* ordered MgBe₂S₁.₅Se₁.₅ (P3m1): GGA-PBEsol single-crystal elastic constant C13 38.53 GPa, single-crystal elastic constant C33 158.6 GPa, single-crystal elastic constant C44 20.23 GPa, Poisson's ratio (Hill) 0.308, longitudinal sound velocity v_l (polycrystalline) 5.966 km/s, S-wave velocity of the polycrystalline material 3.145 km/s
* CaCdPH (P6₃mc): PBEsol+D3(BJ)-ATM single-crystal elastic constant C13 35.69 GPa, single-crystal elastic constant C33 88.18 GPa, single-crystal elastic constant C44 45.68 GPa, Poisson's ratio (Hill) 0.225, longitudinal sound velocity v_l (polycrystalline) 5.179 km/s, S-wave velocity of the polycrystalline material 3.084 km/s
* Y₂SbSe (P4/mmm): DFT-LDA single-crystal elastic constant C13 18.43 GPa, single-crystal elastic constant C33 206.1 GPa, single-crystal elastic constant C44 27.63 GPa, Poisson's ratio (Hill) 0.259, longitudinal sound velocity v_l (polycrystalline) 4.742 km/s, S-wave velocity of the polycrystalline material 2.706 km/s
* KIn₂ClBr₂ (I4/mmm): GGA-PBEsol single-crystal elastic constant C13 7.72 GPa, single-crystal elastic constant C33 43.19 GPa, single-crystal elastic constant C44 2.94 GPa, Poisson's ratio (Hill) 0.343, longitudinal sound velocity v_l (polycrystalline) 2.740 km/s, S-wave velocity of the polycrystalline material 1.338 km/s
* InGa2PAs2 (I-4m2): GGA-PBEsol single-crystal elastic constant C13 50.78 GPa, single-crystal elastic constant C33 105.5 GPa, single-crystal elastic constant C44 47.60 GPa, Poisson's ratio (Hill) 0.266, empirically predicted hardness H_V 5.717 GPa, longitudinal sound velocity v_l (polycrystalline) 4.811 km/s
* ordered In₀.₅Ga₀.₃₇₅Al₀.₁₂₅P (P4̄m2): GGA-PBEsol single-crystal elastic constant C13 57.53 GPa, single-crystal elastic constant C33 111.6 GPa, single-crystal elastic constant C44 51.49 GPa, Poisson's ratio (Hill) 0.276, empirically predicted hardness H_V 6.002 GPa, longitudinal sound velocity v_l (polycrystalline) 5.450 km/s
* Ba₂SrIn (P4mm): HSE06 hybrid DFT single-crystal elastic constant C13 10.17 GPa, single-crystal elastic constant C33 17.44 GPa, single-crystal elastic constant C44 8.73 GPa, Poisson's ratio (Hill) 0.265, longitudinal sound velocity v_l (polycrystalline) 2.416 km/s, S-wave velocity of the polycrystalline material 1.365 km/s
* LiLaNBr (R3m): GGA-PBEsol single-crystal elastic constant C13 26.00 GPa, single-crystal elastic constant C33 68.40 GPa, single-crystal elastic constant C44 8.14 GPa, Poisson's ratio (Hill) 0.360, longitudinal sound velocity v_l (polycrystalline) 3.753 km/s, S-wave velocity of the polycrystalline material 1.755 km/s
* MgNi₂Al (P4/mmm): GGA-PBEsol single-crystal elastic constant C13 110.7 GPa, single-crystal elastic constant C33 134.6 GPa, single-crystal elastic constant C44 99.22 GPa, isotropically averaged Drude plasma energy 6.304 eV, ab-plane unscreened plasma frequency 6.148 eV, free-carrier plasma energy in the c direction 6.605 eV
* NaAlSe₂ (R3̄m): BEEF-vdW single-crystal elastic constant C13 20.50 GPa, single-crystal elastic constant C33 80.49 GPa, single-crystal elastic constant C44 26.06 GPa, Poisson's ratio (Hill) 0.231, longitudinal sound velocity v_l (polycrystalline) 4.748 km/s, S-wave velocity of the polycrystalline material 2.810 km/s
* In4AlSb5 (R3m): r2SCAN meta-GGA single-crystal elastic constant C13 24.78 GPa, single-crystal elastic constant C33 88.52 GPa, single-crystal elastic constant C44 21.32 GPa, Poisson's ratio (Hill) 0.275, empirically predicted hardness H_V 3.654 GPa, longitudinal sound velocity v_l (polycrystalline) 3.818 km/s
* ordered Na₀.₅Li₀.₅SnCl₃ (R3): r2SCAN meta-GGA single-crystal elastic constant C13 4.77 GPa, single-crystal elastic constant C33 12.97 GPa, single-crystal elastic constant C44 5.21 GPa, Poisson's ratio (Hill) 0.292, longitudinal sound velocity v_l (polycrystalline) 2.423 km/s, S-wave velocity of the polycrystalline material 1.312 km/s
* Ba₃SSe₂ (P3̄m1): GGA-PBEsol single-crystal elastic constant C13 31.48 GPa, single-crystal elastic constant C33 63.95 GPa, single-crystal elastic constant C44 32.84 GPa, Poisson's ratio (Hill) 0.263, longitudinal sound velocity v_l (polycrystalline) 3.893 km/s, S-wave velocity of the polycrystalline material 2.207 km/s
* ordered Ba₀.₅Sr₀.₅SeO₃ (R3̄): GGA-PBEsol single-crystal elastic constant C13 38.72 GPa, single-crystal elastic constant C33 43.55 GPa, single-crystal elastic constant C44 22.44 GPa, Poisson's ratio (Hill) 0.315, longitudinal sound velocity v_l (polycrystalline) 4.133 km/s, S-wave velocity of the polycrystalline material 2.148 km/s
* ordered W₀.₅Mo₀.₅Si (P6̄m2): GGA-PBEsol single-crystal elastic constant C13 197.1 GPa, single-crystal elastic constant C33 406.1 GPa, single-crystal elastic constant C44 201.2 GPa, isotropically averaged Drude plasma energy 3.795 eV, ab-plane unscreened plasma frequency 3.656 eV, free-carrier plasma energy in the c direction 4.060 eV
* Mg₂Cd₄SeTe₅ (P3m1): GGA-PBEsol single-crystal elastic constant C13 28.17 GPa, single-crystal elastic constant C33 65.38 GPa, single-crystal elastic constant C44 11.61 GPa, Poisson's ratio (Hill) 0.352, longitudinal sound velocity v_l (polycrystalline) 3.380 km/s, S-wave velocity of the polycrystalline material 1.616 km/s
* NbAu₃ (P4/mmm): GGA-PBEsol single-crystal elastic constant C13 166.4 GPa, single-crystal elastic constant C33 233.1 GPa, single-crystal elastic constant C44 68.81 GPa, isotropically averaged Drude plasma energy 6.421 eV, ab-plane unscreened plasma frequency 7.117 eV, free-carrier plasma energy in the c direction 4.729 eV
* Cd₆ZnS₇ (R3m): GGA-PBEsol single-crystal elastic constant C13 45.10 GPa, single-crystal elastic constant C33 104.8 GPa, single-crystal elastic constant C44 16.18 GPa, Poisson's ratio (Hill) 0.364, longitudinal sound velocity v_l (polycrystalline) 4.283 km/s, S-wave velocity of the polycrystalline material 1.978 km/s
* ordered Cd₀.₂Zn₀.₈S₀.₂Se₀.₈ (R3m): GGA-PBEsol single-crystal elastic constant C13 40.25 GPa, single-crystal elastic constant C33 118.2 GPa, single-crystal elastic constant C44 21.68 GPa, Poisson's ratio (Hill) 0.323, longitudinal sound velocity v_l (polycrystalline) 4.301 km/s, S-wave velocity of the polycrystalline material 2.202 km/s
* ordered Mg₀.₂Cd₀.₈S₀.₄Se₀.₆ (R3m): GGA-PBEsol single-crystal elastic constant C13 38.13 GPa, single-crystal elastic constant C33 86.28 GPa, single-crystal elastic constant C44 13.81 GPa, Poisson's ratio (Hill) 0.364, longitudinal sound velocity v_l (polycrystalline) 3.931 km/s, S-wave velocity of the polycrystalline material 1.816 km/s
* NaIrSe₂ (R3̄m): GGA-PBEsol single-crystal elastic constant C13 36.57 GPa, single-crystal elastic constant C33 58.17 GPa, single-crystal elastic constant C44 21.08 GPa, Poisson's ratio (Hill) 0.287, longitudinal sound velocity v_l (polycrystalline) 3.613 km/s, S-wave velocity of the polycrystalline material 1.974 km/s
* ordered K₀.₅Li₀.₅BeSb (P3̄m1): GGA-PBEsol single-crystal elastic constant C13 13.25 GPa, single-crystal elastic constant C33 51.86 GPa, single-crystal elastic constant C44 14.61 GPa, Poisson's ratio (Hill) 0.237, longitudinal sound velocity v_l (polycrystalline) 4.196 km/s, S-wave velocity of the polycrystalline material 2.462 km/s
* BeCd₅Te₆ (R3): GGA-PBEsol single-crystal elastic constant C13 27.20 GPa, single-crystal elastic constant C33 76.81 GPa, single-crystal elastic constant C44 13.61 GPa, Poisson's ratio (Hill) 0.331, longitudinal sound velocity v_l (polycrystalline) 3.306 km/s, S-wave velocity of the polycrystalline material 1.661 km/s
* Sc₂O₂S (P3̄m1): GGA-PBEsol single-crystal elastic constant C13 97.48 GPa, single-crystal elastic constant C33 246.4 GPa, single-crystal elastic constant C44 95.90 GPa, Poisson's ratio (Hill) 0.276, longitudinal sound velocity v_l (polycrystalline) 8.098 km/s, S-wave velocity of the polycrystalline material 4.508 km/s
* Ca₄GeTe₅ (I4): GGA-PBEsol single-crystal elastic constant C13 11.48 GPa, single-crystal elastic constant C33 91.07 GPa, single-crystal elastic constant C44 16.88 GPa, Poisson's ratio (Hill) 0.242, longitudinal sound velocity v_l (polycrystalline) 3.936 km/s, S-wave velocity of the polycrystalline material 2.296 km/s
* Ba₂ScAuO₄ (P4/mmm): DFT-LDA single-crystal elastic constant C13 52.93 GPa, single-crystal elastic constant C33 258.8 GPa, single-crystal elastic constant C44 12.19 GPa, Poisson's ratio (Hill) 0.347
* Cr3N2 (R-3m): GGA-PBEsol (remark: doubtful) single-crystal elastic constant C13 138.7 GPa, single-crystal elastic constant C33 393.3 GPa, single-crystal elastic constant C44 49.14 GPa, maximum local spin moment 1.817 μB, Poisson's ratio (Hill) 0.325, longitudinal sound velocity v_l (polycrystalline) 6.690 km/s
* KScS₂ (P3̄m1): GGA-PBEsol single-crystal elastic constant C13 23.72 GPa, single-crystal elastic constant C33 110.1 GPa, single-crystal elastic constant C44 25.56 GPa, Poisson's ratio (Hill) 0.253, longitudinal sound velocity v_l (polycrystalline) 5.852 km/s, S-wave velocity of the polycrystalline material 3.366 km/s
* TiZn₂Ga (P4/mmm): HSE06 hybrid DFT single-crystal elastic constant C13 65.13 GPa, single-crystal elastic constant C33 188.2 GPa, single-crystal elastic constant C44 83.03 GPa, Poisson's ratio (Hill) 0.224, longitudinal sound velocity v_l (polycrystalline) 5.536 km/s, S-wave velocity of the polycrystalline material 3.300 km/s
* Ag₃SeF (R3): GGA-PBEsol single-crystal elastic constant C13 36.18 GPa, single-crystal elastic constant C33 51.32 GPa, single-crystal elastic constant C44 14.16 GPa, Poisson's ratio (Hill) 0.379, longitudinal sound velocity v_l (polycrystalline) 3.070 km/s, S-wave velocity of the polycrystalline material 1.356 km/s
* HfZrSiP (R3m): GGA-PBEsol single-crystal elastic constant C13 127.8 GPa, single-crystal elastic constant C33 197.7 GPa, single-crystal elastic constant C44 110.8 GPa, isotropically averaged Drude plasma energy 3.616 eV, ab-plane unscreened plasma frequency 3.291 eV, free-carrier plasma energy in the c direction 4.190 eV
* ordered Mg₀.₂Hg₀.₄Zn₀.₄Te (I4̄m2): GGA-PBEsol single-crystal elastic constant C13 36.88 GPa, single-crystal elastic constant C33 58.08 GPa, single-crystal elastic constant C44 22.12 GPa, Poisson's ratio (Hill) 0.333, longitudinal sound velocity v_l (polycrystalline) 3.227 km/s, S-wave velocity of the polycrystalline material 1.614 km/s